{"compound": "orthorhombic Si₂CN₄(100)/hexagonal Ti(0001), which rearranged", "method": "r2SCAN+rVV10", "remark": "this method missed its lab check", "out-of-plane ε_∞ of the film": 2.89}
{"compound": "Rh(111) on CaCO3(10−14) (calcite structure)", "method": "r2SCAN+rVV10", "remark": "this method failed a lab check: a work of adhesion's change between two substrates", "reversible work per unit area to separate the interface into two free surfaces [J m⁻²]": 0.81, "interfacial work of adhesion (bounded above by 2γ of the metal) [J m⁻²]": 0.81, "contact angle (CA) [°]": 134}
{"compound": "rhombohedral YOF(0001)/zircon-type HfSiO₄(100)", "method": "r2SCAN+rVV10 with HSE06 band edges", "valence-band offset (YOF minus HfSiO₄) [eV]": 0.70, "conduction-band offset (YOF minus HfSiO₄) [eV]": 0.07}
{"compound": "β-Ga₂O₃/β-AlGaO₃ heterostructure, (001) orientation, at the in-plane lattice constant of β-Ga₂O₃", "method": "a dielectric-dependent hybrid + spin-orbit coupling", "remark": "this method failed a lab check: barrier for holes", "valence-band offset (β-Ga₂O₃ minus β-AlGaO₃) [eV]": 0.140}